Task: estimate the DFT-r2SCAN result for K3Tl3PbO8 (space group R-3m).
Answer: ΔE(VB1–VB2) 0.00 eV

Q: What does r²SCAN+rVV10 give for C14H10Cl2N2 (space group P21/c)?
A: The DOS effective mass m_d* of the conduction band is 4.7 mₑ, the 300 K effective density of conduction-band states N_C is 2.6e+20 cm^-3, the CB1–CB2 separation is 0.00 eV, the hole effective mass m_p* is 4.1 mₑ, the valence-band density-of-states effective mass is 5.5 mₑ and the valence-band effective DOS at room temperature is 3.2e+20 cm^-3.

Q: What does DFT-r2SCAN give for LaPdO3 (space group R-3c)?
A: The d ln M/d ln V is 0.73 and the bulk modulus −V(∂P/∂V) is 173 GPa.

Q: What does r²SCAN+rVV10 give for TcRb2Br5F (space group I4mm)?
A: The enthalpy of formation is -1.54 eV per atom.

Q: What does DFT-r2SCAN give for Ga3RuSr2 (space group P63/mmc)?
A: The real part ε_1 of the complex permittivity for 633 nm light is 1.8 and the imaginary permittivity ε″ at 633 nm is 23.

Task: estimate the DFT-r2SCAN result for InNa3P2 (space group P21/c).
Answer: enthalpy of formation -0.54 eV per atom

Task: estimate the DFT-r2SCAN result for Ru5Zr2Si3 (space group Cmc21) (remark: metallic, and in good metals electrons carry most of the heat).
Answer: P-wave velocity V_P 6.21 km s⁻¹, transverse sound velocity 3.06 km s⁻¹, average speed of sound 3.43 km s⁻¹, Debye characteristic temperature 416 K and minimum lattice thermal conductivity 1.1 W/(m·K)

Q: What does DFT-r2SCAN give for Ta2ZrB4 (space group Immm)?
A: The perceptual lightness L* is 77, the color coordinate a* is 0.00, the CIELAB b* is 5 and the C* (CIELAB color) is 5.